First-principles data

Formula & Symmetry & Case & measured & Method & Remark & Result \\
\hline
YPdAg$_2$ & #139 & - & - & r2SCAN & - & bulk modulus 101 GPa \\
Ag2HgSnTe3S & Cm & - & - & r2SCAN & - & volume 31.3 Å³/atom \\
CuHg$_2$GaS$_4$ & #82 & - & - & r2SCAN+rVV10 & - & shear modulus 23 GPa; Young's modulus 62 GPa \\
Ag$_2$ZnSnS$_4$ & #121 & - & - & r2SCAN+rVV10 & - & share of the equilibrium shape on {001} 17.2 % \\
defect chalcopyrite HgGa$_2$Se$_4$ & - & - & band gap = 1.95 eV (defect chalcopyrite, 298 K) & HSE06 & - & calculated band gap 1.89 eV \\
BaScO$_3$ & #221 & - & - & PBEsol & - & net moment 0.20 μB/atom \\
LiSnN & P63mc & - & - & HSE06 & - & calculated least direct gap 2.37 eV \\
Lu$_2$Sn$_2$O$_7$ & #227 & - & - & HSE06 & - & calculated least direct gap 4.47 eV \\
CaNi$_3$Al$_2$ & #191 & - & - & r2SCAN+rVV10 & - & energy of formation -0.46 eV/atom \\
YAlSi(111) surface & #63 & - & - & r2SCAN & - & surface energy 1.33 J/m2 \\
Y$_4$C$_5$(110) surface & #55 & - & - & RPBE & on (110), next to Y & energy of H2's fragments side by side in RPBE -2.33 eV \\
NbP & #109 & fluorine in an interstitial position (F$_{\mathrm{i}}$) & - & r2SCAN & - & binding energy of one added F atom 1.48 eV; volume that one added F atom takes up 9.9 Å³; change of the cell's net moment with one F atom added 0.00 μB \\
Cu$_{17}$Ag$_{23}$ & #1 & - & - & r2SCAN & - & volume 14.9 Å³/atom \\
YFeSi$_3$ & #107 & - & - & r2SCAN & - & calculated band gap 0.00 eV \\
Ni3Si & Pm-3m & - & - & r2SCAN & - & net moment 0.00 μB/atom \\
InSiS$_3$(0001) surface & #162 & - & - & the study of adsorption in HSE06 (starting from r2SCAN+rVV10's structures) & - & adsorption energy of CO by HSE06 0.00 eV \\